Calculated properties

compound	symmetry	functional	E$_{form}$ [eV per atom]
Mg$_{3}$In$_{3}$Ge$_{2}$	Pm	DFT (PBE)	-0.04